potassium bismuth sulfide (KBiS2) (R-3m)
functional: PBE
net magnetic moment: 0.00 μB per atom

Sc2ZrAs2 (P4/mbm)
functional: r2SCAN
computed band gap: 0.00 eV